## potassium interstitial in amorphous HfO2, q = +1 e, averaged over the simulation cells
RPA on r²SCAN's orbitals results
remark: not checked against measurements; a learned potential made the glass; a lower path may be missing; may be too low, as a lower state was found; from 1 of 4 cells
correction to the r2SCAN migration barrier, 10 Å from the minimum-energy site: 0.16 eV

## silver interstitial in amorphous Ga2O3, q = +1 e, averaged over the simulation cells
RPA on r²SCAN's orbitals results
remark: not checked against measurements; a learned potential made the glass; a lower path may be missing; from 1 of 2 cells
correction to the r2SCAN migration barrier, 10 Å from the minimum-energy site: 0.37 eV